Ta6SeS2 (space group Pmmn); r2SCAN+rVV10; mass per unit volume 12.84 g/cm³; cohesive energy 7.18 eV/atom; N(E_F) 0.553 per eV per atom
(11-20) Ra2Ba2CuAsS3 surface (space group P63/mmc); r2SCAN; surface energy 0.7 J m⁻²
Cs2Rb11Ag2P5 (space group P63/mmc); r2SCAN+rVV10; cell volume per atom 37 A^3/atom
(10-11) Ba10Ni5Ta4O30 surface (space group R-3m), NSP calculation; r2SCAN+U; surface energy 0.9 J m⁻²
(010) Cs2GeCl4 surface (space group P21212), alt. termination; r2SCAN+rVV10; surface energy 0.2 J m⁻²
La2Pt6Si (space group P4mm); LDA; mass per unit volume 15.19 g/cm³; energy relative to competing phases 39 meV per atom; N(E_F) 0.34 per eV per atom
Ge11As9 (space group Pnnm), In on Ge's site; the study of a defect (r2SCAN, against HSE06's band edges); defect formation energy E_f (E_F at midgap, most favorable chemical potentials) 0.74 eV
Lu3YO6 (space group Ia-3); r2SCAN; incompressibility 161 GPa
SmMgSi (space group I4/mmm); r2SCAN; mass per unit volume 4.92 g/cm³; energy relative to competing phases 26 meV per atom; N(E_F) 0.43 per eV per atom
La11Cr4ThN20 (space group C2); r2SCAN; incompressibility 131 GPa
zinc(II) oxide (space group P63); HSE06; computed minimum direct band gap 2.54 eV; mass per unit volume 5.46 g/cm³; energy relative to competing phases 28 meV per atom [experiment: ZnO (P63mc): band gap 3.2 eV (300 K); ZnO (hexagonal (6mm), P63mc): density 5.68 g/cm³ (single crystal)]
ZrNb3In10 (space group Amm2), slab: large; r2SCAN; E_ads(H) − E_ads(N) (r2SCAN) 0.78 eV